Computed values

Formula; Symmetry; Case; Method; Calculated band-gap energy [eV]
K1 Pb2 Rb1 S3; Cm; -; HISS; 2.1
Ca1 Cu2 S1 Se1; C2/m; -; PBEsol+U; 1.4
Cd1 O3 Sr2; Immm; on the lattice of Ca2CdO3; DFT-HSE06; 1.7
Cd3 S2 Te2 Zn1; R3m; -; DFT-HSE06; 1.0
SnSi2; I-4m2; +2% biaxial strain in the (001) plane, other dimensions held; evGW0@r2SCAN; 0.7
Au3 Bi1 In1 Sn1; R3; +1.8% shear strain between [11-20] and [1-100]; HISS+SOC; 0.0
Ca2Sn3O8; C2/m; -1% uniaxial strain along [010]; DFT-HSE06; 4.4
Cd1 Cs1 Mg2 O4 Rb1; Cm; -; DFT-r2SCAN; 2.3
GaAl4N5; R3m; -; DFT-HSE06; 4.1
Bi1 Lu2 O6 Y1; R3; -; DSH; 5.1
ditantalum hydride; I4_1/amd; -; DFT-HSE06; 0.0
ordered CaAs0.25P2.75; P1; +2% biaxial strain in the (100) plane, other dimensions held; DSH; 2.0